Computed values

crystal & symmetry & functional & result \\
\hline
Au$_{3}$PoO$_{6}$ & C2/m & DFT-HSE06 & max. abs. magnetic moment per Au atom (within atomic spheres) 0.39 μ_B \\
BaCu2Se3 & P21/m & DFT-r2SCAN & Ba 5d partial density of states at the Fermi level per eV per Ba atom 0.039; Cu 3d partial density of states at the Fermi level per eV per Cu atom 0.20; Se 4p partial density of states at the Fermi level per eV per Se atom 0.32 \\
AgBiGeTe$_{3}$ & Imm2 & r²SCAN+rVV10 & electron occupation of the 4d subshell per silver atom 9.9; centroid of the occupied Ag 4d PDOS (E$_{F}$ = 0) -4.17 eV; electron occupation of the 6s subshell per bismuth atom 1.9; centroid of the occupied Bi 6s PDOS (E$_{F}$ = 0) -11.26 eV; electron occupation of the 6p subshell per bismuth atom 2.6; electron occupation of the 4s subshell per germanium atom 1.9 \\
Ba$_{2}$CdB$_{6}$O$_{12}$ & R$\bar{3}$ & DFT-r2SCAN & CBM effective mass 0.57 m0 \\
MnAm(SeO$_{3}$)$_{2}$Cl & P$\bar{1}$ & r²SCAN+U & EFG V$_{zz}$ (Mn) 4.12 ×10²¹ V/m²; η of the EFG at Mn 0.84; absolute value of eQV_zz/h at the manganese nucleus 32.9 MHz; highest nuclear quadrupole resonance frequency of manganese 8.93 MHz; EFG V$_{zz}$ (Cl) -1.95 ×10²¹ V/m²; η of the EFG at Cl 0.98 \\
Y$_{4}$Ga$_{2}$Te & I$\bar{4}$2d & DFT-r2SCAN & Im ε$_{inter}$ at ħω = 0.5 eV 44; Im ε$_{inter}$ at ħω = 0.75 eV 40; Im ε$_{inter}$ at ħω = 1 eV 35; Im ε$_{inter}$ at ħω = 1.25 eV 31; Im ε$_{inter}$ at ħω = 1.5 eV 19; Im ε$_{inter}$ at ħω = 2 eV 12 \\
BaGdAgFeO$_{5}$ & P4mm & r²SCAN+U & atomic volume 14 Å³/atom \\
TiTa2W & Fm-3m & DFT-r2SCAN & Im ε$_{inter}$ at ħω = 0.5 eV 108; Im ε$_{inter}$ at ħω = 0.75 eV 56; Im ε$_{inter}$ at ħω = 1 eV 26; Im ε$_{inter}$ at ħω = 1.25 eV 14; Im ε$_{inter}$ at ħω = 1.5 eV 11; Im ε$_{inter}$ at ħω = 2 eV 11 \\